dititanium nitride (P4₂/mnm, tetragonal), rhodium diffusing interstitially by optB86b-vdW on r²SCAN geometries (remark: not checked against measurements) => migration energy along [001] 0.36 eV, 3D migration barrier 2.27 eV, dissolution energy of Rh at the rate-limiting saddle point (reference: bulk rhodium) 3.80 eV
clean AlN(0001)-2×2 with Al adatoms, reaction AsH3(g) → AsH2* + H* (dissociative adsorption; AsH2 goes to the Al rest atom and H to the Al adatom) at an adatom and the nearest rest atom (bare Al and bare Al), 1.00 nm² cell by r²SCAN+rVV10 (remark: its k-points omit Γ, so the gap may be too wide) => pre-reaction HOMO level of the slab relative to E_vac -4.51 eV, vacuum-referenced LUMO level of the slab prior to the reaction -3.00 eV